Compound, Case, Theory, Remark, Nb–O distance for the scissile bond (attacked to departing atom) [Å], Distance between the attacked Nb and the N of the molecule [Å], N(molecule)–H(transferred) distance [Å], Distance d(O–H) between the leaving and transferred atoms [Å]
amorphous Nb2O5 network, "reaction Nb-O + NH3 → Nb-NH2 + H-O of one molecule with one Nb-O bond, one typical site with d(Nb–O) = 2.01 Å, CN(attacked Nb) = 5 O, CN(leaving O) = 3 Nb, ∠Nb–O–Nb = 105° and 124° to this bond, evaluated in the reactant complex", r2SCAN+rVV10, a learned potential made the glass; other bonds change too, 2.02, 3.22, 1.02, 2.04